Computed values

We ran DFT-HSE06 on an N atom (bonded to 3 Si at 1.73 to 1.75 Å; 4.4 Å from the defect's centre; 1.0 Å into the 4H-SiC from the interface) at interstitial H (charge -1; 2.4 Å into the amorphous SiO2 from the interface) in a stack of 4H-SiC(11-20) surface covered with nitrided SiO₂ (remark: one small model of the interface) and found that its ground-state N partial charge from intrinsic atomic orbitals is -1.09 e.